Computed values

- LiPtH$_3$ [Pm$\bar{3}$m, #221]: PBEsol calculated bandgap 0.0 eV
- CoF$_4$ [P2$_1$/c, #14]: r2SCAN+U density 3.66 g/cm³, decomposition energy (negative if stable) 14 meV per atom
- RbK3Mn3F11 [Amm2]: r2SCAN+U ΔE$_f$ -3.0 eV atom⁻¹
- Cs$_2$Sb$_3$ [Fmmm, #69]: HSEsol calculated bandgap 0.6 eV
- La$_2$Os$_2$Zn [C2/c, #15]: r²SCAN ΔE$_f$ -0.1 eV atom⁻¹
- USbTe [P4/nmm, #129]: r2SCAN+rVV10 density 9.36 g/cm³, decomposition energy (negative if stable) -137 meV per atom, cohesive energy per atom 4.69 eV atom⁻¹, electronic density of states at the Fermi level N(E$_F$) 0.63 per eV per atom
- Cs$_5$Rb$_2$Ni$_2$F$_{11}$ [I4/mmm, #139]: r²SCAN maximum local magnetic moment 1.69 μB, net magnetization 0.00 T, FM stabilisation energy against the most favourable competing order -62 meV per magnetic atom
- KNiCoS2 [I-4m2]: r²SCAN density 3.98 g/cm³, decomposition energy (negative if stable) 20 meV per atom, cohesive energy per atom 3.98 eV atom⁻¹, electronic density of states at the Fermi level N(E$_F$) 0.37 per eV per atom
- Cs2Si2S5 [I-42m]: HSEsol ΔE$_f$ -1.1 eV atom⁻¹
- Cs$_2$CuInCl$_6$ [Fm$\bar{3}$m, #225]: HSE06 calculated direct band gap 1.23 eV
- RbSb [P3$_1$21, #152], start: r²SCAN: GW (G₀W₀@r2SCAN) calculated bandgap 1.7 eV [expt.: RbSb (phase not stated): band gap 0.88 eV]
- YbAuAs [P6$_3$/mmc, #194]: r²SCAN calculated bandgap 0.0 eV